Simulation summary

| Formula | Space group | Case | Method | Remark | Result |
|---|---|---|---|---|---|
| hexagonal Ti3Sn | - | (0001) plane strained biaxially by +2% | r²SCAN | - | strain energy Es 9.818 meV per atom; half-trace of the in-plane stress tensor (compression negative) 4.536 GPa |
| Ga2Al5P7 | R3m | uniaxial [11-20] strain of +2% | SevenNet-l3i5+D3(BJ) (machine-learned potential) | - | strain energy Es 2.798 meV per atom; uniaxial stress (+ tensile, − compressive) 2.223 GPa |
| tetragonal BaTiO3 | - | ε = +2.4% along [110], all other strain components zero | vdW-DF-C09 | - | strain energy Es 7.254 meV per atom; uniaxial stress (+ tensile, − compressive) 7.541 GPa |
| BaGe4O9 | P321 | under biaxial strain of +1.6% in the (11-20) plane, other dimensions fixed | rigid-ion Morse (force field) | - | strain energy Es 4.218 meV per atom; half-trace of the in-plane stress tensor (compression negative) 2.925 GPa |
| SbS | P-3m1 | (0001) plane strained biaxially by -1% | PBEsol+D3 | doubtful: it relaxed to a cell whose proportions differ from the given one's by over 8% | strain energy Es 1.502 meV per atom; half-trace of the in-plane stress tensor (compression negative) -0.998 GPa |
| Y3GaSe4S2 | P1 | (001) plane strained biaxially by +3.6% | PET-OMat-S (machine-learned potential) | - | strain energy Es 17.26 meV per atom; half-trace of the in-plane stress tensor (compression negative) 2.897 GPa |
| A15 V3Pt | Pm-3n | (001) plane strained biaxially by +2% | PET-OMat-S (machine-learned potential) | - | strain energy Es 14.02 meV per atom; half-trace of the in-plane stress tensor (compression negative) 7.930 GPa |
| ScPt2Ga7 | I4/mmm | under biaxial strain of +2.4% in the (110) plane, other dimensions fixed | SevenNet-0 (machine-learned potential) | - | strain energy Es 10.90 meV per atom; half-trace of the in-plane stress tensor (compression negative) 3.874 GPa |
| HfPdSi | Pnma | (001) plane strained biaxially by +1.5% | PBEsol | - | strain energy Es 6.998 meV per atom; half-trace of the in-plane stress tensor (compression negative) 4.726 GPa |
| CuAuInAlTe4 | I-4 | +1.6% biaxial strain in the (110) plane | r²SCAN | - | strain energy Es 4.397 meV per atom; half-trace of the in-plane stress tensor (compression negative) 1.446 GPa |
| Eu2H3Cl | P-3m1 | under biaxial strain of +2.4% in the (0001) plane, other dimensions fixed | HSE06 | doubtful: the result may have an error that comes from the set-up or the analysis | strain energy Es 3.137 meV per atom |
| WP2 | Cmc2_1 | shear strain of +2.4% between the [100] and [001] directions | PET-MAD-S 1.6 (machine-learned potential) | - | strain energy Es 3.959 meV per atom; shear stress σs 3.586 GPa |